Y5Ni10Al2 [Cm]
functional: r²SCAN
volume: 16 Å3/atom

CdZnS2 [Pna21]
functional: r2SCAN+rVV10
volume: 22 Å3/atom